[r2SCAN meta-GGA] Bi2O3 in Fdd2: calculated Eg^dir = 2.135 eV; vs expt.: Bi2O3 (β, tetragonal, P-421c): band gap 2.58 eV
[HSE06 hybrid DFT] trigonal ordered In0.75Al0.25As0.5Sb0.5 in P3m1, pressurized to 6 GPa: calculated Eg^dir = 0.203 eV
[HSE06 hybrid DFT] Tl2HSBr in P21/m, -1% uniaxial strain along [100]: calculated Eg^dir = 2.504 eV
[revM11] rhombohedral YSc2AlN4 in R-3m, pressurized to 9 GPa: calculated Eg^dir = 8.187 eV